First-principles data

PBEsol gives the (001) surface of MnAu2 (I4/mmm) (4.3 Å film) a mean distance to the nearest neighbour of 2.761 Å, a distance between the film's outermost nuclei of 2.857 Å and a shortest distance between two atoms of 2.761 Å.
PBEsol gives the InSc2N3(100) surface (C2/m, #12) (d_slab = 4.8 Å) a mean distance to the nearest neighbour of 2.163 Å, a distance between the film's outermost nuclei of 3.490 Å and a shortest distance between two atoms of 2.114 Å.
PBE gives the Pb3SSeTe(11-20) surface (P3m1, #156) (d_slab = 4.4 Å) a mean distance to the nearest neighbour of 2.826 Å, a distance between the film's outermost nuclei of 2.469 Å and a shortest distance between two atoms of 2.726 Å.
PBE predicts that the Heusler InCu2Sc(110) surface (d_slab = 6.8 Å) has a mean distance to the nearest neighbour of 2.761 Å, a distance between the film's outermost nuclei of 4.672 Å and a shortest distance between two atoms of 2.751 Å.
PBEsol gives the B4 magnesium selenide(10-10) surface (d_slab = 11.0 Å) a mean distance to the nearest neighbour of 2.516 Å, a distance between the film's outermost nuclei of 8.960 Å and a shortest distance between two atoms of 2.450 Å.
PBEsol predicts that the AuLa(010) surface (Cmcm, #63) (d_slab = 5.7 Å) has a mean distance to the nearest neighbour of 3.035 Å, a distance between the film's outermost nuclei of 3.056 Å and a shortest distance between two atoms of 2.960 Å.
PBE predicts that an ultrathin sheet of Ge4H (Cl-terminated in place of the outermost H) has a mean distance to the nearest neighbour of 2.364 Å, a height between the outermost atoms of 15.12 Å and a distance from a replaced site to the nearest atom of the rest of the film of 2.177 Å.
PBE gives the WC-type niobium nitride(11-20) surface (P-6m2, #187) (d_slab = 10.4 Å) a mean distance to the nearest neighbour of 2.171 Å, a distance between the film's outermost nuclei of 8.688 Å and a shortest distance between two atoms of 2.058 Å.
rev-vdW-DF2 predicts that a sheet of Pt2SSe3 (Pm) (2 layers) has a mean distance to the nearest neighbour of 2.470 Å, a height between the outermost atoms of 7.861 Å and a mean spacing of the layers of 5.139 Å.
PBEsol predicts that the costibite cobalt antimony sulfide(100) surface (d_slab = 7.2 Å) has a mean distance to the nearest neighbour of 2.213 Å, a distance between the film's outermost nuclei of 5.441 Å and a shortest distance between two atoms of 2.075 Å.
PBEsol gives the K2PtCl6-type WRb2Cl6(111) surface (d_slab = 11.4 Å) a mean distance to the nearest neighbour of 2.596 Å, a distance between the film's outermost nuclei of 8.434 Å and a shortest distance between two atoms of 2.360 Å.
r2SCAN gives the Mo3TiN2(010) surface (Imm2, #44) (d_slab = 4.2 Å) a mean distance to the nearest neighbour of 2.081 Å, a distance between the film's outermost nuclei of 2.584 Å and a shortest distance between two atoms of 2.034 Å.
PBEsol gives the (010) surface of InGaAlSb3 (Imm2) (8.9 Å film) a mean distance to the nearest neighbour of 2.685 Å, a distance between the film's outermost nuclei of 7.330 Å and a shortest distance between two atoms of 2.639 Å.
PBE gives the (010) surface of W3Ge2Si4 (Fmm2) (20.8 Å film) a mean distance to the nearest neighbour of 2.589 Å, a distance between the film's outermost nuclei of 18.97 Å and a shortest distance between two atoms of 2.485 Å.
PBEsol predicts that a (110) film of Cr2Al (about 8 Å thick, with Si for the outermost Al) has a mean distance to the nearest neighbour of 2.348 Å, a height between the outermost atoms of 6.326 Å and a distance from a replaced site to the nearest atom of the rest of the film of 2.593 Å.
PBEsol predicts that the rhombohedral antimony(0001) surface (R-3m, #166) (d_slab = 7.4 Å) has a mean distance to the nearest neighbour of 2.911 Å, a distance between the film's outermost nuclei of 5.216 Å and a shortest distance between two atoms of 2.911 Å.
rVV10 gives a sheet of SnCuO2 (Cm) (1 layer) a mean distance to the nearest neighbour of 1.975 Å, a height between the outermost atoms of 6.436 Å, a lattice constant a of 4.235 Å and a lattice constant b of 6.024 Å.
PBEsol predicts that the Zn4SSeTe2(11-20) surface (P3m1, #156) (d_slab = 10.2 Å) has a mean distance to the nearest neighbour of 2.425 Å, a distance between the film's outermost nuclei of 9.010 Å and a shortest distance between two atoms of 2.233 Å.
PBEsol predicts that the (111) surface of Cu2O (Pn-3m) (4.9 Å film) has a mean distance to the nearest neighbour of 1.823 Å, a distance between the film's outermost nuclei of 3.923 Å and a shortest distance between two atoms of 1.803 Å.
PBE gives the Ti3Zr2N5(100) surface (C2/m, #12) (d_slab = 13.5 Å) a mean distance to the nearest neighbour of 2.080 Å, a distance between the film's outermost nuclei of 12.27 Å and a shortest distance between two atoms of 1.911 Å.
PBE predicts that the SnCdAg2(010) surface (P2_1/m, #11) (d_slab = 9.6 Å) has a mean distance to the nearest neighbour of 2.969 Å, a distance between the film's outermost nuclei of 7.985 Å and a shortest distance between two atoms of 2.952 Å.
PBEsol predicts that the (11-20) surface of MgZn2S3 (R3m) (3.8 Å film) has a mean distance to the nearest neighbour of 2.262 Å, a distance between the film's outermost nuclei of 2.401 Å and a shortest distance between two atoms of 2.239 Å.
rev-vdW-DF2 gives an ultrathin sheet of orthorhombic germanium selenide (2-layer) a mean distance to the nearest neighbour of 2.557 Å, a height between the outermost atoms of 8.144 Å and a mean spacing of the layers of 5.554 Å.
PBE+D3(BJ) gives a sheet of Ga2SeS (P-3m1) (4 layers) a mean distance to the nearest neighbour of 2.408 Å, a height between the outermost atoms of 28.19 Å and a mean spacing of the layers of 7.794 Å.